First-principles data

- the gas-phase dissociative ionization e⁻ + MoO2Cl2(py) → MoO2Cl2 + pyridine⁺ + 2 e⁻, py: pyridine: r²SCAN-D4//ωB97X-D3(BJ) (remark: not checked against measurements) thermochemical threshold at 0 K 9.60 eV
- amorphous InGaZnO4 (cooled at 3 K/ps), Ga atom (bonded to 5 O; 4.00 Å from the defect) at interstitial H (charge -1; as a hydroxyl; nearest metals Ga at 2.4 Å, Ga at 2.4 Å, In at 2.6 Å, In at 2.7 Å and In at 2.9 Å): r²SCAN (remark: such values missed their lab check; a learned potential made the glass; metals trap two of the electrons, and in HSE06 such forms are almost never as stable as charge +1) nuclear quadrupole coupling constant C_Q of ⁷¹Ga -19.2 MHz, electric field gradient asymmetry parameter 0.52
- Mg substituting for one Pt atom in the first layer of the Pt(111) surface: RPBE on rescaled rev-vdW-DF2 geometries (remark: the same calculation in rev-vdW-DF2 missed its lab check on pure metals) Mg_Pt defect formation energy with chemical potentials from solid Mg and solid Pt -2.18 eV, impurity segregation energy, E(this site) − E(same site type 4.6 Å deep) 0.28 eV
- SiO2 film on the Si(001) substrate in model 3, Si atom (bonded to 1 O at 1.64 Å and 3 Si at 2.33 to 2.35 Å; 3.0 Å from the defect's centre; 2.4 Å into the Si from the interface) at a regular Si-Si bond with added H (charge -1; 0.5 Å into the Si from the interface) in a stack: r²SCAN ΔSCF on HSE06 geometries (remark: atoms' shifts narrowly missed their lab check; one small model of the interface; the passivant doesn't stay bonded at the defect; the named bond stays whole, and another breaks; the frozen core made Si's shifts 12% too large in test molecules) Si 2p BE shift vs. the same atom without the defect -0.32 eV